First-principles data

[DFT-HSE06] ScZnSn (Pnma), (001) surface, 12.3 Å film (remark: doubtful: it includes the strain energy of another functional's geometry): surface energy = 0.96 J/m2
[vdW-DF3-opt2] Ba2Au3Ge (Pmm2), neutral Ge-on-Au antisite (next to 1 Au and 2 Ge), 24-atom cell, from the pure elements (remark: doubtful: it includes the strain energy of another functional's geometry): formation energy = 0.15 eV